First-principles data

polar Pca2₁ Hf0.5Zr0.5O2 containing Er on 6.25% of cation sites together with compensating O-site vacancies on 1.56% of O sites, (001) epitaxial film, biaxial strain of +2%, alloy modelled by one Hf15Zr15Er2O63 SQS, spatially uniform switching where the spacer layers turn polar and the polar layers turn into spacers by r²SCAN (remark: the same calculation in r2SCAN+rVV10 missed its lab check; probably an upper bound; real films switch at far lower fields) -> intrinsic coercive field from the maximum slope of the switching path, forward 24.4 MV/cm, intrinsic coercive field from max. dE/dP along the path, backward switching 19.6 MV/cm
Hf0.5Zr0.5O2:(La,F) in the polar Pca2₁ phase, 3.12% cation-site La and 1.56% anion-site F, zero stress, single Zr16Hf15LaO63F SQS, homogeneous polarization switching via the tetragonal phase by r²SCAN (remark: the same calculation in r2SCAN+rVV10 missed its lab check; real films switch at far lower fields) -> intrinsic coercive field from the maximum slope of the switching path, forward 12.9 MV/cm, intrinsic coercive field from max. dE/dP along the path, backward switching 13.1 MV/cm
HfO2:Sn (Pca2₁, Sn on 6.25% of cation sites), (111) layer under equibiaxial strain of +2%, one Hf30Sn2O64 special quasi-random cell, domain-wall-free polarization reversal through the tetragonal phase by GGA-PBEsol (remark: the same calculation in r2SCAN+rVV10 missed its lab check; the tetragonal structure is distorted; real films switch at far lower fields) -> intrinsic coercive field from the maximum slope of the switching path, forward 12.6 MV/cm, intrinsic coercive field from max. dE/dP along the path, backward switching 17.6 MV/cm
ZrO2:Ce (Pca2₁, Ce on 12.5% of cation sites), (111)-oriented film at -2% epitaxial strain, biaxial, one Zr28Ce4O64 special quasirandom structure, uniform switching through the Pbcm phase, oxygen ions passing through the cation planes by LDA (remark: the same calculation in r2SCAN+rVV10 missed its lab check; real films switch at far lower fields) -> intrinsic coercive field from the maximum slope of the switching path, forward 13.3 MV/cm, intrinsic coercive field from max. dE/dP along the path, backward switching 12.3 MV/cm
polar orthorhombic (Pca21) HfO2 with Ti on 12.5% of the cation sites, (111) film at 0% biaxial strain, one quasi-random Hf28Ti4O64 cell, uniform polarization reversal with the polar and spacer layers swapping roles by r²SCAN (remark: the same calculation in r2SCAN+rVV10 missed its lab check; real films switch at far lower fields) -> intrinsic coercive field from the maximum slope of the switching path, forward 6.7 MV/cm, intrinsic coercive field from max. dE/dP along the path, backward switching 6.3 MV/cm
polar Pca2₁ HfO2 containing Y on 6.25% of cation sites together with compensating O-site vacancies on 1.56% of O sites, (111) layer under equibiaxial strain of +1%, one Hf30Y2O63 special quasi-random cell, domain-wall-free polarization reversal through the tetragonal phase by r2SCAN+rVV10 (remark: this method missed its lab check; the tetragonal structure is distorted; real films switch at far lower fields) -> intrinsic coercive field from the maximum slope of the switching path, forward 14.4 MV/cm, intrinsic coercive field from max. dE/dP along the path, backward switching 12.4 MV/cm
polar Pca2₁ ZrO2 containing Er on 6.25% of cation sites together with compensating O-site vacancies on 1.56% of O sites, (111) epitaxial film, biaxial strain of -2%, alloy modelled by one Zr30Er2O63 SQS, spatially uniform switching where the spacer layers turn polar and the polar layers turn into spacers by LDA (remark: the same calculation in r2SCAN+rVV10 missed its lab check; real films switch at far lower fields) -> intrinsic coercive field from the maximum slope of the switching path, forward 10.9 MV/cm, intrinsic coercive field from max. dE/dP along the path, backward switching 8.5 MV/cm
polar Pca2₁ Hf0.75Zr0.25O2 containing Al on 6.25% of cation sites together with compensating O-site vacancies on 1.56% of O sites, zero stress, single Hf23Zr7Al2O63 SQS, homogeneous polarization switching via the tetragonal phase by r2SCAN+rVV10 (remark: this method missed its lab check; the tetragonal structure is distorted; real films switch at far lower fields) -> intrinsic coercive field from the maximum slope of the switching path, forward 11.1 MV/cm, intrinsic coercive field from max. dE/dP along the path, backward switching 7.6 MV/cm
polar orthorhombic (Pca21) HfO2 with Nd on 6.25% of the cation sites and compensating vacancies on 1.56% of the O sites, (001) film at 0% biaxial strain, one quasi-random Hf30Nd2O63 cell, uniform polarization reversal with the polar and spacer layers swapping roles by r²SCAN (remark: the same calculation in r2SCAN+rVV10 missed its lab check; real films switch at far lower fields) -> intrinsic coercive field from the maximum slope of the switching path, forward 15.2 MV/cm, intrinsic coercive field from max. dE/dP along the path, backward switching 9.8 MV/cm
Al-doped wurtzite Zn0.67Mg0.33O with Al on 8.33% of cation sites and charge-compensating vacancies on 4.17% of cation sites, fully relaxed, one Zn26Mg16Al4O48 SQS, uniform switching through the layered hexagonal (P6_3/mmc) structure by GGA-PBEsol (remark: the same calculation in r2SCAN+rVV10 missed its lab check; real films switch at far lower fields) -> intrinsic coercive field from the maximum slope of the switching path, forward 6.9 MV/cm, intrinsic coercive field from max. dE/dP along the path, backward switching 7.4 MV/cm
polar orthorhombic (Pca21) Hf0.5Zr0.5O2 with Y on 12.5% of the cation sites and compensating vacancies on 3.12% of the O sites, (111) film at +2% biaxial strain, one quasi-random Hf14Zr14Y4O62 cell, uniform polarization reversal with oxygen crossing the cation planes, through Pbcm by r2SCAN+rVV10 (remark: this method missed its lab check; the polar phase is strongly distorted; real films switch at far lower fields) -> intrinsic coercive field from the maximum slope of the switching path, forward 22.9 MV/cm, intrinsic coercive field from max. dE/dP along the path, backward switching 24.3 MV/cm
wurtzite AlN with Mg on 16.7% of the cation sites and Zr on 16.7% of the cation sites, (0001) film at 0% biaxial strain, one quasi-random Al32Mg8Zr8N48 cell, uniform polarization reversal through the layered hexagonal structure by r²SCAN (remark: the same calculation in r2SCAN+rVV10 missed its lab check; real films switch at far lower fields) -> intrinsic coercive field from the maximum slope of the switching path, forward 24.4 MV/cm, intrinsic coercive field from max. dE/dP along the path, backward switching 23.9 MV/cm
polar Pca2₁ ZrO2 containing Nd on 6.25% of cation sites together with compensating O-site vacancies on 1.56% of O sites, (001)-oriented film at +2% epitaxial strain, biaxial, one Zr30Nd2O63 special quasirandom structure, uniform switching through the Pbcm phase, oxygen ions passing through the cation planes by GGA-PBEsol (remark: the same calculation in r2SCAN+rVV10 missed its lab check; real films switch at far lower fields) -> intrinsic coercive field from the maximum slope of the switching path, forward 14.2 MV/cm, intrinsic coercive field from max. dE/dP along the path, backward switching 14.1 MV/cm
polar orthorhombic (Pca21) Hf0.5Zr0.5O2 with Mg on 3.12% of the cation sites and Ta on 6.25% of the cation sites, stress-free, one quasi-random Zr15Hf14Ta2MgO64 cell, uniform polarization reversal with the polar and spacer layers swapping roles by r2SCAN+rVV10 (remark: this method missed its lab check; another path to the same state is lower; real films switch at far lower fields) -> intrinsic coercive field from the maximum slope of the switching path, forward 14.9 MV/cm, intrinsic coercive field from max. dE/dP along the path, backward switching 13.5 MV/cm
polar orthorhombic (Pca21) Hf0.5Zr0.5O2 with Tm on 6.25% of the cation sites and compensating vacancies on 1.56% of the O sites, stress-free, one quasi-random Hf15Zr15Tm2O63 cell, uniform polarization reversal with oxygen crossing the cation planes, through Pbcm by LDA (remark: the same calculation in r2SCAN+rVV10 missed its lab check; real films switch at far lower fields) -> intrinsic coercive field from the maximum slope of the switching path, forward 18.2 MV/cm, intrinsic coercive field from max. dE/dP along the path, backward switching 16.7 MV/cm
Ca-Sn co-doped wurtzite GaN with 8.33% Ca and 8.33% Sn on the cation sites, fully relaxed, one Ga40Ca4Sn4N48 SQS, uniform switching through the layered hexagonal (P6_3/mmc) structure by r²SCAN (remark: the same calculation in r2SCAN+rVV10 missed its lab check; real films switch at far lower fields) -> intrinsic coercive field from the maximum slope of the switching path, forward 36.1 MV/cm, intrinsic coercive field from max. dE/dP along the path, backward switching 33.9 MV/cm
polar Pca2₁ HfO2 containing Er on 6.25% of cation sites together with compensating O-site vacancies on 1.56% of O sites, (111)-oriented film at -2% epitaxial strain, biaxial, one Hf30Er2O63 special quasirandom structure, uniform switching through the Pbcm phase, oxygen ions passing through the cation planes by r²SCAN (remark: the same calculation in r2SCAN+rVV10 missed its lab check; real films switch at far lower fields) -> intrinsic coercive field from the maximum slope of the switching path, forward 18.0 MV/cm, intrinsic coercive field from max. dE/dP along the path, backward switching 17.6 MV/cm
HfO2:Ce (Pca2₁, Ce on 6.25% of cation sites), (001)-oriented film at +1% epitaxial strain, biaxial, one Hf30Ce2O64 special quasirandom structure, uniform switching through the Pbcm phase, oxygen ions passing through the cation planes by GGA-PBEsol (remark: the same calculation in r2SCAN+rVV10 missed its lab check; real films switch at far lower fields) -> intrinsic coercive field from the maximum slope of the switching path, forward 16.9 MV/cm, intrinsic coercive field from max. dE/dP along the path, backward switching 16.9 MV/cm
Si,Ti-codoped polar orthorhombic HfO2 (Pca2₁) with 6.25% Si and 6.25% Ti on the cation sites, at zero stress, one Hf28Si2Ti2O64 SQS realization, spatially uniform switching, roles of polar and spacer layers exchanged by GGA-PBEsol (remark: the same calculation in r2SCAN+rVV10 missed its lab check; the polar phase is strongly distorted; real films switch at far lower fields) -> intrinsic coercive field from the maximum slope of the switching path, forward 7.1 MV/cm, intrinsic coercive field from max. dE/dP along the path, backward switching 6.1 MV/cm
orthorhombic Pca2_1 Hf0.5Zr0.5O2:Sr (3.12% of cation sites) with compensating vacancies on 1.56% and additional uncompensated vacancies on 1.56% of the O sites, at zero stress, one Zr16Hf15SrO62 SQS realization, spatially uniform switching, roles of polar and spacer layers exchanged by GGA-PBEsol (remark: the same calculation in r2SCAN+rVV10 missed its lab check; real films switch at far lower fields) -> intrinsic coercive field from the maximum slope of the switching path, forward 9.7 MV/cm, intrinsic coercive field from max. dE/dP along the path, backward switching 8.3 MV/cm
Ca-Ti co-doped wurtzite GaN with 16.7% Ca and 16.7% Ti on the cation sites, (0001) film, 0% biaxial strain, Ga32Ca8Ti8N48 SQS cell, homogeneous polarization switching via the h-BN-like structure by r²SCAN (remark: the same calculation in r2SCAN+rVV10 missed its lab check; real films switch at far lower fields) -> intrinsic coercive field from the maximum slope of the switching path, forward 30.3 MV/cm, intrinsic coercive field from max. dE/dP along the path, backward switching 29.1 MV/cm
wurtzite AlN with 2.08% Ti on the cation sublattice and 2.08% C on the anion sublattice, fully relaxed, one Al47TiCN47 SQS, uniform switching through the layered hexagonal (P6_3/mmc) structure by r2SCAN+rVV10 (remark: this method missed its lab check; real films switch at far lower fields) -> intrinsic coercive field from the maximum slope of the switching path, forward 29.9 MV/cm, intrinsic coercive field from max. dE/dP along the path, backward switching 28.8 MV/cm
polar orthorhombic (Pca21) HfO2 with Sc on 12.5% of the cation sites and compensating vacancies on 3.12% of the O sites, (001) film at -2% biaxial strain, one quasi-random Hf28Sc4O62 cell, uniform polarization reversal with oxygen crossing the cation planes, through Pbcm by GGA-PBEsol (remark: the same calculation in r2SCAN+rVV10 missed its lab check; includes an atom's hop to another site; real films switch at far lower fields) -> intrinsic coercive field from the maximum slope of the switching path, forward 17.1 MV/cm, intrinsic coercive field from max. dE/dP along the path, backward switching 17.3 MV/cm
Li-Hf co-doped wurtzite GaN with 8.33% Li and 16.7% Hf on the cation sites, fully relaxed, one Ga36Hf8Li4N48 SQS, uniform switching through the layered hexagonal (P6_3/mmc) structure by GGA-PBEsol (remark: the same calculation in r2SCAN+rVV10 missed its lab check; real films switch at far lower fields) -> intrinsic coercive field from the maximum slope of the switching path, forward 21.0 MV/cm, intrinsic coercive field from max. dE/dP along the path, backward switching 22.6 MV/cm
La,Nb-codoped polar orthorhombic HfO2 (Pca2₁) with 6.25% La and 6.25% Nb on the cation sites, (001)-oriented film at 0% epitaxial strain, biaxial, one Hf28La2Nb2O64 special quasirandom structure, uniform switching through the Pbcm phase, oxygen ions passing through the cation planes by r2SCAN+rVV10 (remark: this method missed its lab check; real films switch at far lower fields) -> intrinsic coercive field from the maximum slope of the switching path, forward 17.0 MV/cm, intrinsic coercive field from max. dE/dP along the path, backward switching 16.3 MV/cm
polar Pca2₁ HfO2 containing Li on 6.25% of cation sites together with compensating O-site vacancies on 4.69% of O sites, fully relaxed, one Hf30Li2O61 SQS, uniform shift-across (SA) switching path through Pbcm, O passing through the cation planes by LDA (remark: the same calculation in r2SCAN+rVV10 missed its lab check; real films switch at far lower fields) -> intrinsic coercive field from the maximum slope of the switching path, forward 21.4 MV/cm, intrinsic coercive field from max. dE/dP along the path, backward switching 18.9 MV/cm
Sr-Hf co-doped wurtzite GaN with 8.33% Sr and 8.33% Hf on the cation sites, fully relaxed, one Ga40Sr4Hf4N48 SQS, uniform switching through the layered hexagonal (P6_3/mmc) structure by GGA-PBEsol (remark: the same calculation in r2SCAN+rVV10 missed its lab check; real films switch at far lower fields) -> intrinsic coercive field from the maximum slope of the switching path, forward 32.7 MV/cm, intrinsic coercive field from max. dE/dP along the path, backward switching 29.4 MV/cm
Li-Ti co-doped wurtzite GaN with 12.5% Li and 25% Ti on the cation sites, fully relaxed, one Ga30Ti12Li6N48 SQS, uniform switching through the layered hexagonal (P6_3/mmc) structure by LDA (remark: the same calculation in r2SCAN+rVV10 missed its lab check; real films switch at far lower fields) -> intrinsic coercive field from the maximum slope of the switching path, forward 13.8 MV/cm, intrinsic coercive field from max. dE/dP along the path, backward switching 15.7 MV/cm
polar orthorhombic (Pca21) ZrO2 with La on 6.25% of the cation sites and compensating vacancies on 1.56% of the O sites, (001) film at -1% biaxial strain, one quasi-random Zr30La2O63 cell, uniform polarization reversal with oxygen crossing the cation planes, through Pbcm by r²SCAN (remark: the same calculation in r2SCAN+rVV10 missed its lab check; real films switch at far lower fields) -> intrinsic coercive field from the maximum slope of the switching path, forward 15.2 MV/cm, intrinsic coercive field from max. dE/dP along the path, backward switching 14.4 MV/cm
Ca-Si co-doped wurtzite AlN with 16.7% Ca and 16.7% Si on the cation sites, (0001) film, -1% biaxial strain, Al32Ca8Si8N48 SQS cell, homogeneous polarization switching via the h-BN-like structure by LDA (remark: the same calculation in r2SCAN+rVV10 missed its lab check; real films switch at far lower fields) -> intrinsic coercive field from the maximum slope of the switching path, forward 46.7 MV/cm, intrinsic coercive field from max. dE/dP along the path, backward switching 49.5 MV/cm
polar Pca2₁ Hf0.5Zr0.5O2 containing Ba on 3.12% of cation sites together with compensating O-site vacancies on 1.56% of O sites, (111) epitaxial film, biaxial strain of -1%, alloy modelled by one Zr16Hf15BaO63 SQS, spatially uniform switching where the spacer layers turn polar and the polar layers turn into spacers by LDA (remark: the same calculation in r2SCAN+rVV10 missed its lab check; real films switch at far lower fields) -> intrinsic coercive field from the maximum slope of the switching path, forward 11.2 MV/cm, intrinsic coercive field from max. dE/dP along the path, backward switching 7.3 MV/cm
polar orthorhombic (Pca21) HfO2 with Ce on 12.5% of the cation sites, (111) film at +2% biaxial strain, one quasi-random Hf28Ce4O64 cell, uniform polarization reversal with the polar and spacer layers swapping roles by GGA-PBEsol (remark: the same calculation in r2SCAN+rVV10 missed its lab check; another path to the same state is lower; real films switch at far lower fields) -> intrinsic coercive field from the maximum slope of the switching path, forward 12.5 MV/cm, intrinsic coercive field from max. dE/dP along the path, backward switching 12.5 MV/cm